Simulation summary

HSE06 hybrid DFT predicts that Co₇Fe₂Si₃O₁₆ [R3m, #160] has a computed min. direct gap of 2.43 eV. HSE06 hybrid DFT predicts that Mg₂AlBO₄F₂ [Pnma, #62] has a computed min. direct gap of 7.94 eV. r2SCAN+U gives the barium copper iron fluoride BaCuFeF₆ [P2₁2₁2₁, #19] a computed min. direct gap of 0.39 eV. HSE06 hybrid DFT predicts that PBrO₄ [I4̄, #82] has a computed min. direct gap of 4.11 eV. HSE06 hybrid DFT gives Co₂GeS₄ [I4̄2m, #121] a computed min. direct gap of 2.87 eV. HSE06 hybrid DFT gives Cs(N2O3)(NO3) [P1] a computed min. direct gap of 3.22 eV and a computed energy gap including spin-orbit interaction of 3.22 eV. HSE06 hybrid DFT predicts that the molybdenum sulfide MoS₄ [Pm, #6] has a computed min. direct gap of 2.17 eV and a computed energy gap including spin-orbit interaction of 2.04 eV. In experiments on MoS4 (amorphous), the optical gap is 1.55 eV (film, S/Mo ratio approximately 4, pulsed laser deposited, Tauc plot). HSE06 hybrid DFT gives Sc4GaN5 [I4/m] a computed min. direct gap of 2.44 eV and a computed energy gap including spin-orbit interaction of 1.60 eV.